A15 IrNb3
functional: BEEF-vdW
D(E) averaged from about 0.4 eV below to about 0.4 eV above EF: 0.780 states/eV per atom

RuIr intermetallic [Cm, No. 8], neutral Ir_Ru center (site 4 of 5), supercell size: 30 atoms
functional: PBEsol
D(E) averaged from about 0.4 eV below to about 0.4 eV above EF: 0.939 states/eV per atom